{"compound": "Mg₂Pd₄Pt₂P", "space_group": "I4/mmm", "method": "r²SCAN", "ρλ along the worst axis [×10⁻¹⁶ Ω m²]": 17.2}
{"compound": "MnO₂", "space_group": "Pbcn", "method": "r2SCAN+U", "bulk modulus B [GPa]": 229, "measured": "MnO2 (pyrolusite, P42/mnm): bulk modulus = 260 GPa (isothermal)"}
{"compound": "CoMnO₄", "space_group": "P1̄", "method": "HSE06", "computed bandgap [eV]": 1.49}
{"compound": "CuCr₂O₇·2H₂O", "space_group": "P2₁/c", "method": "r2SCAN+rVV10", "μ0M [T]": 0.069}